First-principles data

Neutral interstitial lithium (Liᵢ) in Cl₂O₂Pb₂Sr (No. 12) (28-atom cell, chemical potentials of the pure elements) was studied in r2SCAN+rVV10, where its formation energy E_f equals -0.30 eV. Within HSE06 hybrid DFT, a neutral vacancy on the yttrium sublattice (V_Y) (next to 3 P and 3 S) in CP₃S₄Y₈ (No. 166) (32-atom cell, chemical potentials of the pure elements) (remark: doubtful: it includes the strain energy of another functional's geometry) is found to have a formation energy E_f of 3.36 eV. A neutral vacancy on the zinc sublattice (V_Zn) (6-fold site) in Au₉LaZn₃ (No. 2) (26-atom cell, chemical potentials of the pure elements) was studied in SOGGA (remark: doubtful: it includes the strain energy of another functional's geometry), where its formation energy E_f equals 1.30 eV. Within r2SCAN+D3(BJ), a neutral Pt-on-Mg antisite in Mg3Y3PtSi2 (P-62m) (27-atom cell, from the pure elements) (remark: doubtful: it includes the strain energy of another functional's geometry) is found to have a formation energy E_f of -0.63 eV. A neutral Au-on-Sc antisite in Sc2AuAl3 (R-3m) (24-atom cell, from the pure elements) was studied in GGA-PBEsol, where its formation energy E_f equals 1.12 eV. Within PET-MAD-S 1.6 (machine-learned potential), a neutral vacancy on the niobium sublattice (V_Nb) (7-fold site) in Nb₅Si₄ (No. 193) (supercell size: 36 atoms, chemical potential limit: Nb-rich) is found to have a formation energy E_f of 1.60 eV. Neutral indium on the bismuth site (In_Bi) in BiIn₅ (No. 155) (supercell size: 24 atoms, chemical potential limit: In-rich) was studied in DFT-LDA (remark: doubtful: it includes the strain energy of another functional's geometry), where its formation energy E_f equals 0.24 eV. A neutral Ru vacancy in RuIr5 (Cmmm) (36-atom cell, Ru-rich) was studied in HSE06 hybrid DFT (remark: doubtful: it includes the strain energy of another functional's geometry), where its formation energy E_f equals 2.74 eV. Within TM, neutral interstitial oxygen (Oᵢ) in Au₂Pd₅Sb (No. 12) (32-atom cell, chemical potentials of the pure elements) (remark: doubtful: it includes the strain energy of another functional's geometry) is found to have a formation energy E_f of 0.59 eV. A neutral vacancy on the tin sublattice (V_Sn) in Br₄Cs₂I₂Sn (No. 139) (36-atom cell, chemical potentials of the pure elements) was studied in PET-OMAD-S (machine-learned potential), where its formation energy E_f equals 3.24 eV. Within r2SCAN+rVV10, a neutral vacancy on the manganese sublattice (V_Mn) (4-fold site) in BaMn₂O₁₄Si₄Sr₂ (No. 5) (46-atom cell, chemical potentials of the pure elements) is found to have a formation energy E_f of 7.50 eV. A neutral Sn vacancy (site 2 of 2) in SnGe5 (Cm) (36-atom cell, Ge-rich) was studied in DFT-LDA (remark: doubtful: it includes the strain energy of another functional's geometry), where its formation energy E_f equals 2.43 eV.